DFT results

| compound | space group | theory | remark | formation energy from the elements [eV/atom] |
|---|---|---|---|---|
| InAlGa2As3Sb | Cm | DFT-PBEsol | - | -0.2 |
| WCrNb5TiC4 | #6 | DFT-PBE | doubtful: it includes the strain energy of another functional's geometry | -0.5 |
| ZnPtCa2 | #38 | BLYP | - | -0.9 |
| half-Heusler FeTaSb | #216 | LAK | doubtful: it includes the strain energy of another functional's geometry | 0.0 |
| Bi2V3 | #166 | DFT-r2SCAN | - | 0.1 |
| Zn4HfSrSb4 | #10 | LAK | doubtful: it includes the strain energy of another functional's geometry | -0.2 |
| HfGeSi2O8 | Pmmm | MACE-MPA-0 (machine-learned potential) | - | -2.6 |
| fergusonite TaLuO4 | #15 | DFT-PBE | - | -3.3 |